Within transition-state theory on RPBE with r²SCAN+rVV10's prefactor, a single Cl adatom on Ag(110) (remark: the same calculation in r2SCAN+rVV10 missed its lab check on barriers) is found to have a site-to-site jump frequency per path along the second-easiest direction at 25 °C of 6.4e+08 s⁻¹, a site-to-site jump frequency per path along the second-easiest direction at 100 °C of 2e+09 s⁻¹ and a site-to-site jump frequency per path along the second-easiest direction at 250 °C of 7.1e+09 s⁻¹.

Within transition-state theory on rev-vdW-DF2 with r²SCAN+rVV10's prefactor, a lone Pd adatom on bare wurtzite ZnO(10-10) (remark: the same calculation in r2SCAN+rVV10 missed its lab check on barriers) is found to have a site-to-site jump frequency per path along the second-easiest direction at 25 °C of 260 s⁻¹, a site-to-site jump frequency per path along the second-easiest direction at 100 °C of 24000 s⁻¹, a site-to-site jump frequency per path along the second-easiest direction at 250 °C of 4.2e+06 s⁻¹ and a site-to-site jump frequency per path along the second-easiest direction at 400 °C of 7.3e+07 s⁻¹.

Within transition-state theory on r²SCAN+rVV10, Mg_1 on clean AlN(10-10) (remark: this method missed its lab check on barriers) is found to have a site-to-site jump frequency per path along the second-easiest direction at 25 °C of 0.0024 s⁻¹, a site-to-site jump frequency per path along the second-easiest direction at 100 °C of 4.2 s⁻¹, a site-to-site jump frequency per path along the second-easiest direction at 250 °C of 21000 s⁻¹ and a site-to-site jump frequency per path along the second-easiest direction at 400 °C of 2.4e+06 s⁻¹.

Nb_1 on clean GaN(10-10) was studied in transition-state theory on HSE06//r²SCAN+rVV10 with r²SCAN+rVV10's prefactor (remark: the same calculation in r2SCAN+rVV10 missed its lab check on barriers; the adatom is metastable, as it's lower once it enters or rearranges the surface; assumes that the spin changes freely along the path), where its site-to-site jump frequency per path along the second-easiest direction at 25 °C equals 2.1e-38 s⁻¹, its site-to-site jump frequency per path along the second-easiest direction at 100 °C equals 4.3e-28 s⁻¹, its site-to-site jump frequency per path along the second-easiest direction at 250 °C equals 2.5e-16 s⁻¹ and its site-to-site jump frequency per path along the second-easiest direction at 400 °C equals 8.5e-10 s⁻¹.

Within transition-state theory on PBEsol with r²SCAN+rVV10's prefactor, an isolated Cl adatom on Mo(211) (remark: the same calculation in r2SCAN+rVV10 missed its lab check on barriers) is found to have a site-to-site jump frequency per path along the second-easiest direction at 25 °C of 140 s⁻¹, a site-to-site jump frequency per path along the second-easiest direction at 100 °C of 19000 s⁻¹, a site-to-site jump frequency per path along the second-easiest direction at 250 °C of 5e+06 s⁻¹ and a site-to-site jump frequency per path along the second-easiest direction at 400 °C of 1.1e+08 s⁻¹.